DFT results

Si DB with N_2O backbonding near the Si4O5N2/Si(001) interface, 1.9 Å into the amorphous Si4O5N2 from interface 1, total charge 0, reaction: Si-H + NH3 → Si-NH2 + H2 by r2SCAN (remark: one path at one site in one model; a route with other bond changes is lower; an end point may not be fully relaxed; more than one step, with one saddle converged; not checked against measurements) => transition-state energy relative to the isolated neutral passivated site and gas-phase NH3 2.18 eV